DFT results

delafossite YCuO2 in R-3m, Rh substituting for Cu, 25% Rh
functional: DFT-HSE06
lattice parameter a: 3.544 angstrom
c: 17.19 angstrom
doped-site bond distance d_avg, averaged over the 2 nearest neighbours: 1.902 angstrom
relative change in volume per atom: 1.636 %

ordered FrBr0.8I0.2 in Immm
functional: TASK
electron effective mass: 0.38 m_0

ordered Ca2Mg0.5Cd0.5PAs in Cm
functional: DFT-PBEsol
volume: 23.9 Å³/atom

ordered Sb2Se0.5Te2.5 in P2/m
functional: r2SCAN+D3(BJ)
heat of formation: -0.16 eV atom⁻¹

CdAlSbSe in R3m
functional: r2SCAN+D4
heat of formation: -0.53 eV atom⁻¹

K2CuP in Cmcm, neutral P-on-Cu antisite (P_Cu), cell size N_atoms = 32
functional: DFT-HSE06
calculated widest gap in the density of states around EF: 1.443 eV
calculated energy gap between occupied and unoccupied states: 1.443 eV

CdAt2 in R-3m, sheet, 3 layers
functional: HSE06+D3
mean nearest-neighbour (NN) spacing: 3.087 angstrom
thickness between the outermost atoms: 18.14 angstrom
average layer spacing d_avg: 7.286 angstrom

Cu3Zn(10-10) slab in P63/mmc, 8.8 Å thick
functional: DFT-r2SCAN
density of states N(E) averaged over approximately EF ± 0.2 eV: 0.317 states/eV per atom